Simulation summary

At the PBEsol ΔSCF on r2SCAN+rVV10 geometries level, a surface Ti atom (bonded to 8 Si, and to N of the adsorbate; 0.1 Å above the adsorbate-free surface's top heavy atom) beside intact adsorbed W(NtBu)2(NMe2)2 on bare C54-TiSi2(001) (coverage 0.64 per nm²) (remark: its lab check passed, but had no case like this; the thin slab distorts; the surface is metastable, as it has a lower form; partly dissociated, with a bond stretched by over 18%; its calibration, in a metal, may not carry over; a bond of the surface opens) shows a BE(Ti 2p3/2) relative to the Fermi edge with single-line experimental calibration of 454.02 eV.
According to PBEsol ΔSCF on r2SCAN+rVV10 geometries, a surface Ti atom (bonded to 3 N, and to 2 O of the adsorbate; 0.9 Å above the adsorbate-free surface's top heavy atom) beside intact adsorbed RuO4 on (111)-oriented TiN with one NH on every N site of the next growth layer (coverage 1.08 per nm²) (remark: its lab check passed, but had no case like this; an idealized termination; its calibration, in a metal, may not carry over; a bond of the surface opens) has a BE(Ti 2p3/2) relative to the Fermi edge with single-line experimental calibration of 455.49 eV.
According to HSE06 ΔSCF on r2SCAN+rVV10 geometries, a surface Ti atom (bonded to 5 O, and to O of the adsorbate; 0.7 Å below the adsorbate-free surface's top heavy atom; one of 3 alike) beside the adsorbed product of the step Ti(OiPr)4 → Ti(OiPr)3* + OiPr* on bare anatase TiO2(101) (coverage 0.86 per nm²) (remark: its lab check passed, but had no case like this; its calibration, in a metal, may not carry over; the product may have lower forms; less sure for a transition metal in a compound) has an EB(Ti 2p3/2) (adsorbate-free surface E_vac = 0, calibrated to one experimental line) of 463.63 eV.
According to r2SCAN ΔSCF on r2SCAN+rVV10 geometries, a Ti atom (bonded to 4 I, and to 3 Si and 4 Ni of the surface) of intact adsorbed TiI4 on bare NiSi(010), in the setting Pnma, whose b is the shortest axis (coverage 0.89 per nm²) (remark: its lab check passed, but had no case like this; the thin slab distorts; the surface is metastable, as it has a lower form; partly dissociated, with a bond stretched by over 18%; its calibration, in a metal, may not carry over; at best metastable, as a reacted form is lower; less sure for a transition metal in a compound) has a BE(Ti 2p3/2) relative to the Fermi edge with single-line experimental calibration of 454.50 eV.
At the PBEsol ΔSCF on r2SCAN+rVV10 geometries level, a surface Ti atom (bonded to H and 9 Ti, and to O of the adsorbate; 0.1 Å above the adsorbate-free surface's top heavy atom) beside the adsorbed product of the step H2O → OH* + H* (H2O dissociates at a bond to H) on adsorbate-free Ti(0001) (coverage 0.84 per nm²) (remark: its lab check passed, but had no case like this; the product may have lower forms) shows a BE(Ti 2p3/2) relative to the Fermi edge with single-line experimental calibration of 453.89 eV and a binding energy offset of the titanium 2p3/2 photoemission peak from the substrate's own peak of 0.16 eV.